Simulation summary

We ran r2SCAN on Y segregant at the Σ3 (111)[1-10] STGB in bcc Mo (one solute atom per 0.69 nm²) (remark: not checked against measurements) and found that its free-surface segregation energy from a substitutional site in bulk Mo (negative if bound) (solute left where the cleavage finds it) is -1.57 eV.